1. Bi8PdRh3 (space group C2/m): PET-MAD-S 1.6 (machine-learned potential) volume 25.1 Å3/atom
2. orthorhombic InVO4: DFT (PBEsol) ΘD (elastic) 416.3 K
3. Nb3C2 (space group R3m): HISS DOS near EF (about ±0.2 eV) 0.338 states/eV per atom
4. SbAsTe2Se (space group Cm): rVV10 (remark: doubtful: the gap is so narrow that the bands may be inverted) effective mass of electrons 0.10 m_0
5. CdI2-type GeI2, -0.75% isotropic strain within the (0001) plane: r2SCAN+rVV10 strain energy 0.634 meV atom⁻¹, direction-averaged in-plane stress σip (positive for tension) -0.391 GPa
6. tetragonal LaNbO4, +1.6% biaxial strain parallel to (001), zero out-of-plane strain: DFT (r2SCAN) lowest q = 0 optical phonon frequency ν_opt (minus sign if imaginary) 97.67 cm-1, average electronic part of the relative permittivity 4.271, long-wavelength index of refraction (isotropic average) 2.067, ne − no -0.055 [experiment: unstrained LaNbO4 (fergusonite, C2/c): refractive index 2.094 (single crystal, middle principal value)]
7. InGa5As5Sb (space group P3m1, trigonal): DFT (LDA) calculated energy band gap 0.00 eV
8. ordered Nb0.5Ta0.5Al (space group Cmmm, orthorhombic): BEEF-vdW DOS near EF (about ±0.2 eV) 0.482 states/eV per atom, average electron speed at the Fermi level 4.780 10⁵ m/s, directionally averaged bare plasma frequency 5.373 eV, directionally averaged resistivity–mean free path product 11.80 10⁻¹⁶ Ω m²
9. YScIn2N4 (space group P2/m, monoclinic), -1.2% isotropic strain within the (001) plane: hybrid DFT (HSE06) calculated energy band gap 2.91 eV
10. Ta5MoN6 (space group P-6, hexagonal): hybrid DFT (HSE06) (remark: doubtful: it includes the strain energy of another functional's geometry) heat of formation -1.08 eV/atom
11. ZnHgTi2O6 (space group R3), +2.4% uniaxial strain along [0001], other dimensions held: SCAN+rVV10 strain energy 3.813 meV atom⁻¹, σ (uniaxial, tension positive) 4.885 GPa
12. Al3P2As (space group C2/m, monoclinic): DFT (PBEsol) lowest q = 0 optical phonon frequency ν_opt (minus sign if imaginary) 63.26 cm-1
13. PtSn2 (space group Pnnm): DFT (r2SCAN) DOS near EF (about ±0.2 eV) 0.477 states/eV per atom, directionally averaged bare plasma frequency 6.181 eV, directionally averaged resistivity–mean free path product 11.22 10⁻¹⁶ Ω m²
14. Ti4WIn3 (space group P4/mmm, tetragonal): rev-vdW-DF2 DOS near EF (about ±0.2 eV) 0.825 states/eV per atom
15. Sr2Zn2Al (space group Immm, orthorhombic): MACE-MPA-0 (machine-learned potential) volume 27.0 Å3/atom
16. CdHgZn3S3Te2 (space group Cm): hybrid DFT (HSE06) volume 25.4 Å3/atom
17. Au4Ge4Bi3Sb (space group P3m1, trigonal): hybrid DFT (HSE06) (remark: doubtful: the cell and its end members may not have kept one structure) AuGeBi–AuGeSb mixing energy (P3m1 endmembers as reference) 3.844 meV atom⁻¹
18. CdSe (space group R3m, rhombohedral): DFT (r2SCAN) (remark: without LO-TO splitting) highest phonon wavenumber at q = 0 (without LO–TO splitting) 199 cm-1
19. HfNbSe2Te2 (space group P-3m1, trigonal): rVV10 lowest q = 0 optical phonon frequency ν_opt (minus sign if imaginary) 25.08 cm-1
20. Hf2ZrGa3Al6 (space group Fmmm, orthorhombic), +0.8% isotropic strain within the (001) plane: DFT (r2SCAN) distance from aluminum to the furthest atom in its first coordination sphere 3.005 Å, strain component in the direction normal to (001) -0.153 %
21. SiBr3 (space group R-3, rhombohedral): TASK calculated energy band gap 5.71 eV
22. NaSr2LaSe4 (space group P2/m), -0.5% biaxial strain in the (001) plane: DFT (PBEsol) strain energy 0.333 meV atom⁻¹, direction-averaged in-plane stress σip (positive for tension) -0.376 GPa
23. BeCd3TeS3 (space group R3m, rhombohedral): HSE12 ΘD (elastic) 254.3 K
24. TiHfNbIr (space group F-43m, cubic): DFT (r2SCAN) DOS near EF (about ±0.2 eV) 1.066 states/eV per atom, average electron speed at the Fermi level 3.763 10⁵ m/s, directionally averaged bare plasma frequency 5.642 eV, directionally averaged resistivity–mean free path product 7.648 10⁻¹⁶ Ω m²
25. CuAl2-type Ta2Ni, -1% isotropic strain within the (100) plane: DFT (PBEsol) (remark: without LO-TO splitting) highest phonon wavenumber at q = 0 (without LO–TO splitting) 359 cm-1
26. SrLaCu2P2 (space group P-3m1, trigonal): DFT (LDA) heat of formation -0.98 eV/atom
27. Ge2S3Se (space group Pm): r2SCAN+rVV10 calculated energy band gap 0.41 eV
28. CuAgHgSnS4 (space group I-4, tetragonal), +2.25% isotropic strain within the (001) plane: DFT (r2SCAN) volume 23.2 Å3/atom
29. InAl3AsSb3 (space group R3m, rhombohedral): DFT (PBEsol) (remark: without LO-TO splitting) highest phonon wavenumber at q = 0 (without LO–TO splitting) 352 cm-1
30. Sn2Ge3SiN8 (space group R3m, rhombohedral), +1.5% strain applied along the [0001] axis: DFT (PBEsol) (remark: without LO-TO splitting) highest phonon wavenumber at q = 0 (without LO–TO splitting) 862 cm-1
31. ordered Cs0.5Rb1.5Se (space group P-4m2, tetragonal): WC lowest q = 0 optical phonon frequency ν_opt (minus sign if imaginary) 43.06 cm-1
32. Hf4CF3 (space group Pm-3m): DFT (LDA) heat of formation -1.22 eV/atom